Within DD-r²SCANH with spin-orbit coupling, monoclinic BiBa<sub>2</sub>SbO<sub>6</sub> is found to have a DD-r2SCANH minimum direct gap minus fundamental gap of 1.15 eV.